r²SCAN+rVV10 predicts that AlMeCl2 adsorbed on bare NiAl(110) (intact molecule, surface coverage 1.08 nm^-2) has a sum of the net atomic Bader charges over the adsorbate of -0.22 e and a change in work function on adsorption (ΔΦ) of 0.12 eV.

rev-vdW-DF2 gives BF₂(ads) on Mo(110) a Bader net charge Q_ads of -0.52 e, a ΔΦ_ads at an area of 1.12 nm² per adsorbate of 0.21 eV and an upper end of the adsorbate's harmonic vibrational spectrum of 1182 cm^-1.

rev-vdW-DF2 gives atomic H adsorbed on Ir(111) precovered with 3.9 CH3C per nm² (1.03 nm² cell) a Bader net charge Q_ads of -0.09 e, a ΔΦ_ads of 0.00 eV and an upper end of the adsorbate's harmonic vibrational spectrum of 2092 cm^-1.

r²SCAN+rVV10 predicts that SiMe3(NHSiMe3) adsorbed on bare CoSi2(111), ending in a Si-Co-Si trilayer (intact molecule, surface coverage 0.91 nm^-2) has a sum of the net atomic Bader charges over the adsorbate of -0.04 e and a change in work function on adsorption (ΔΦ) of -0.15 eV.

r²SCAN+rVV10 gives SiH₃(NiPr₂) precursor or reactant on a fluorinated monoclinic ZrO₂(-111) surface with 18.0 fluorine atoms per nm² (intact molecule, surface coverage 0.75 nm^-2) (remark: the surface is metastable, as it has a lower form; a bond of the surface opens) a sum of the net atomic Bader charges over the adsorbate of 0.17 e and an adsorption-induced vacuum level shift of -0.72 eV.

r²SCAN+rVV10 gives C₂H₄ on an otherwise clean Rh(111) surface (intact molecule, surface coverage 1.01 nm^-2) a sum of the net atomic Bader charges over the adsorbate of -0.06 e and a change in work function on adsorption (ΔΦ) of -0.49 eV.

rev-vdW-DF2 predicts that CCN on the mixed aluminum/rhodium-terminated RhAl (110) surface has a Bader net charge Q_ads of -1.54 e, a ΔΦ_ads at an area of 1.01 nm² per adsorbate of 1.12 eV and an upper end of the adsorbate's harmonic vibrational spectrum of 2132 cm^-1.

rev-vdW-DF2 gives cyclo[C(CH(CH3)2)CH(O)CHC(CH2)CHCH] adsorbed on Ru(0001) a Bader net charge Q_ads of -0.91 e, a ΔΦ_ads at an area of 1.59 nm² per adsorbate of -0.76 eV and an upper end of the adsorbate's harmonic vibrational spectrum of 3050 cm^-1.

r²SCAN+rVV10 predicts that adsorbed Ni(PF₃)₄ on alpha-cristobalite SiO₂(101), 4.9 single SiOH/nm² (intact molecule, surface coverage 0.61 nm^-2) has a sum of the net atomic Bader charges over the adsorbate of -0.03 e and an adsorption-induced vacuum level shift of 0.01 eV.

rev-vdW-DF2 gives atomic N adsorbed on Si-terminated C54-TiSi2(111) a Bader net charge Q_ads of -2.08 e, a ΔΦ_ads at an area of 1.36 nm² per adsorbate of -0.01 eV and an upper end of the adsorbate's harmonic vibrational spectrum of 774 cm^-1.

r²SCAN+rVV10 gives Ru(EtCp)2 adsorbed on bare β-Mo2N(001) (coverage 0.69 per nm², intact) (remark: partly dissociated, with a bond stretched by over 18%; the surface is metastable, as it has a lower form) a sum of the net atomic Bader charges over the adsorbate of -1.01 e and a change in work function on adsorption (ΔΦ) of -0.66 eV.

r²SCAN+rVV10 gives SiF₄ adsorbed on silicon (100)-(2×1) with one NH₂ and one H on every dimer, the NH₂ groups lined up on the same side of the row (intact molecule, surface coverage 0.85 nm^-2) a sum of the net atomic Bader charges over the adsorbate of -0.12 e and an adsorption-induced vacuum level shift of 0.58 eV.